scalar-relativistic r2SCAN gives a two-atom system of uncharged Br and Sb in free space (most stable electronic state found, plus sign indicates excess positive charge on the Sb side) a dipole moment at a separation of 0.3 Å of -3.54 D, a dipole moment at a separation of 0.35 Å of -3.08 D, a dipole moment at a separation of 0.4 Å of 0.17 D, a dipole moment at a separation of 0.45 Å of -3.19 D, a dipole moment at a separation of 0.5 Å of -1.35 D and a dipole moment at a separation of 0.6 Å of -1.78 D.
ωB97X-D3(BJ) gives gaseous IrH(acac)(cod)I (acac: acetylacetonate, cod: 1,5-cyclooctadiene) a dipole moment μ of 5.59 D.
scalar-relativistic r2SCAN gives a two-atom system of uncharged S and Cl in free space (most stable electronic state found, plus sign indicates excess positive charge on the Cl side) a dipole moment at a separation of 0.45 Å of 0.22 D, a dipole moment at a separation of 0.5 Å of 0.22 D, a dipole moment at a separation of 0.6 Å of 0.31 D, a dipole moment at a separation of 0.7 Å of 1.18 D, a dipole moment at a separation of 0.8 Å of 1.08 D and a dipole moment at a separation of 0.9 Å of 1.06 D.
ωB97M-V without VV10//ωB97X-D3(BJ) gives gaseous Ru(cod)(CO) (name: carbonyl(1,5-cyclooctadiene)ruthenium) a μ of 2.07 D.
scalar-relativistic r2SCAN predicts that a two-atom system of uncharged La and Tl in free space (most stable electronic state found, plus sign indicates excess positive charge on the Tl side) has a dipole moment at a separation of 0.9 Å of 0.52 D, a dipole moment at a separation of 1 Å of -1.41 D, a dipole moment at a separation of 1.1 Å of -2.75 D, a dipole moment at a separation of 1.2 Å of -4.30 D, a dipole moment at a separation of 1.3 Å of -5.54 D and a dipole moment at a separation of 1.4 Å of -6.44 D.
scalar-relativistic r2SCAN predicts that a two-atom system of uncharged He and O in free space (most stable electronic state found, plus sign indicates excess positive charge on the O side) has a dipole moment at a separation of 1.2 Å of -1.46 D, a dipole moment at a separation of 1.3 Å of -0.66 D, a dipole moment at a separation of 1.4 Å of -0.53 D, a dipole moment at a separation of 1.5 Å of -0.42 D, a dipole moment at a separation of 1.6 Å of -0.32 D and a dipole moment at a separation of 1.8 Å of -0.18 D.
PBE0-D3(BJ) predicts that gaseous Ge(CH2SiMe3)Cl3 has a dipole moment of 3.50 D, a highest occupied molecular orbital (HOMO) energy of -8.60 eV, a calculated H-L gap of 7.29 eV, a ZPE of 374.9 kJ mol⁻¹, an entropy at 298 K and standard pressure of 520 J/(mol K) and a harmonic vibrational frequency of the most intense IR band of 861 cm⁻¹.
ωB97M-V without VV10//ωB97X-D3(BJ) predicts that gaseous Te(vinyl)Cl (name: chloro(vinyl)tellurium) has a μ of 1.98 D.
ωB97M-V without VV10//ωB97X-D3(BJ) predicts that gaseous WCl3(NH2) (name: amidotrichlorotungsten) has a μ of 3.26 D.
PBE0-D3(BJ) predicts that gaseous PBr2 has a dipole moment of 0.37 D, a highest occupied molecular orbital (HOMO) energy of -6.59 eV, a calculated H-L gap of 3.29 eV, a ZPE of 5.8 kJ mol⁻¹, an entropy at 298 K and standard pressure of 310 J/(mol K) and a harmonic vibrational frequency of the most intense IR band of 418 cm⁻¹.
ωB97X-D3(BJ) gives gaseous Ir(CH3)(CO)2 a dipole moment μ of 1.87 D.
scalar-relativistic r2SCAN gives a two-atom system of uncharged Cs and Re in free space (most stable electronic state found, plus sign indicates excess positive charge on the Re side) a dipole moment at a separation of 2.6 Å of -6.87 D, a dipole moment at a separation of 2.8 Å of -7.29 D and a dipole moment at a separation of 3 Å of -7.74 D.
PBE0-D3(BJ) gives gaseous Cu(nacnac)(CNMe) (CNMe: methyl isocyanide, nacnac: N,N'-dimethyl-2,4-pentanediiminato) a dipole moment of 4.62 D, a highest occupied molecular orbital (HOMO) energy of -4.77 eV, a calculated H-L gap of 4.36 eV, a ZPE of 632.7 kJ mol⁻¹, an entropy at 298 K and standard pressure of 551 J/(mol K) and a harmonic vibrational frequency of the most intense IR band of 2261 cm⁻¹.
ωB97M-V without VV10//ωB97X-D3(BJ) predicts that gaseous Cr(CO)5 (name: pentacarbonylchromium) has a μ of 2.33 D.
PBE0-D3(BJ) predicts that gaseous Co(thd)2 (thd: 2,2,6,6-tetramethyl-3,5-heptanedionato) has a dipole moment of 0.00 D, a highest occupied molecular orbital (HOMO) energy of -6.40 eV, a calculated H-L gap of 5.27 eV, a ZPE of 1484.4 kJ mol⁻¹, an entropy at 298 K and standard pressure of 826 J/(mol K) and a harmonic vibrational frequency of the most intense IR band of 1618 cm⁻¹.
rev-vdW-DF2 predicts that gaseous InC9F6H16NO2, the monomer of In2(C7H10F6NO2)2(Me)4 (C7H10F6NO2 has SMILES COCCNCC([O-])(C(F)(F)F)C(F)(F)F) (from the crystal with space group P21/c, 2 formula units per primitive cell) has a dipole moment μ of 8.80 D and a lowest ω_harm of 17 cm⁻¹.
ωB97M-V without VV10//ωB97X-D3(BJ) gives gaseous SiMe3(CH2tBu) (name: trimethyl(neopentyl)silane) a μ of 0.06 D.
ωB97M-V without VV10//ωB97X-D3(BJ) predicts that gaseous PhPO3H2 (name: phenylphosphonic acid) has a μ of 2.31 D and an orientationally averaged static electronic polarizability of 15.1 Å^3.
ωB97M-V without VV10//ωB97X-D3(BJ) gives gaseous IrCp(OH2) (name: aqua(cyclopentadienyl)iridium) (remark: a ground state's spin is unsure) a μ of 3.74 D.
ωB97X-D3(BJ) gives gaseous Ir(MeCp)(chd) (chd: 1,3-cyclohexadiene) a dipole moment μ of 1.13 D.
scalar-relativistic r2SCAN predicts that an isolated pair of neutral K and Os atoms (lowest electronic state found, positive if the Os end is positive) has a dipole moment at a separation of 1.3 Å of 0.27 D, a dipole moment at a separation of 1.4 Å of -0.19 D, a dipole moment at a separation of 1.5 Å of -0.89 D, a dipole moment at a separation of 1.6 Å of -1.62 D, a dipole moment at a separation of 1.8 Å of -3.12 D and a dipole moment at a separation of 2 Å of -5.77 D.
scalar-relativistic r2SCAN predicts that a two-atom system of uncharged Lu and W in free space (most stable electronic state found, plus sign indicates excess positive charge on the W side) has a dipole moment at a separation of 0.9 Å of 0.15 D, a dipole moment at a separation of 1 Å of 0.26 D, a dipole moment at a separation of 1.1 Å of 0.23 D, a dipole moment at a separation of 1.2 Å of 0.04 D, a dipole moment at a separation of 1.3 Å of -0.26 D and a dipole moment at a separation of 1.4 Å of -0.58 D.
PBE0-D3(BJ) gives gaseous Sn(NHMe)4 a dipole moment of 0.00 D, a highest occupied molecular orbital (HOMO) energy of -6.18 eV, a calculated H-L gap of 5.69 eV, a ZPE of 565.6 kJ mol⁻¹, an entropy at 298 K and standard pressure of 513 J/(mol K) and a harmonic vibrational frequency of the most intense IR band of 2988 cm⁻¹.
PBE0-D3(BJ) gives gaseous Hf(NMe2)3(OSiH3) a dipole moment of 1.53 D, a highest occupied molecular orbital (HOMO) energy of -6.12 eV, a calculated H-L gap of 5.74 eV, a ZPE of 715.7 kJ mol⁻¹, an entropy at 298 K and standard pressure of 620 J/(mol K) and a harmonic vibrational frequency of the most intense IR band of 2970 cm⁻¹.
scalar-relativistic r2SCAN gives a two-atom system of uncharged N and Tc in free space (most stable electronic state found, plus sign indicates excess positive charge on the Tc side) a dipole moment at a separation of 1 Å of -2.01 D, a dipole moment at a separation of 1.1 Å of -1.20 D, a dipole moment at a separation of 1.2 Å of -0.35 D, a dipole moment at a separation of 1.3 Å of 0.48 D and a dipole moment at a separation of 1.4 Å of 1.23 D.
scalar-relativistic r2SCAN predicts that a two-atom system of uncharged W and Hg in free space (most stable electronic state found, plus sign indicates excess positive charge on the Hg side) has a dipole moment at a separation of 0.45 Å of -1.94 D, a dipole moment at a separation of 0.5 Å of -2.15 D, a dipole moment at a separation of 0.6 Å of -3.74 D, a dipole moment at a separation of 0.7 Å of -4.93 D, a dipole moment at a separation of 0.8 Å of -0.57 D and a dipole moment at a separation of 0.9 Å of -0.34 D.
PBE0-D3(BJ) gives gaseous [AlMe2(OMe)]2 a dipole moment of 0.05 D, a highest occupied molecular orbital (HOMO) energy of -7.03 eV, a calculated H-L gap of 6.64 eV, a ZPE of 601.3 kJ mol⁻¹, an entropy at 298 K and standard pressure of 577 J/(mol K) and a harmonic vibrational frequency of the most intense IR band of 717 cm⁻¹.
ωB97M-V without VV10//ωB97X-D3(BJ) gives gaseous Ni(CO)3 (name: tricarbonylnickel) a μ of 0.00 D.
ωB97M-V without VV10//ωB97X-D3(BJ) predicts that gaseous SnH2(NMe2) (name: (dimethylamido)dihydridotin) has a μ of 1.05 D.
ωB97M-V without VV10//ωB97X-D3(BJ) gives gaseous AlMe2(CH2tBu) (name: dimethyl(neopentyl)aluminium) a μ of 0.10 D.
scalar-relativistic r2SCAN predicts that a two-atom system of uncharged Fe and Rh in free space (most stable electronic state found, plus sign indicates excess positive charge on the Rh side) has a dipole moment at a separation of 1.2 Å of -0.17 D, a dipole moment at a separation of 1.3 Å of -0.11 D, a dipole moment at a separation of 1.4 Å of 0.71 D, a dipole moment at a separation of 1.5 Å of 0.52 D, a dipole moment at a separation of 1.6 Å of 0.44 D and a dipole moment at a separation of 1.8 Å of 0.06 D.
ωB97M-V without VV10//ωB97X-D3(BJ) predicts that gaseous CuCp(CNMe) (name: (cyclopentadienyl)(methyl isocyanide)copper) has a μ of 6.89 D.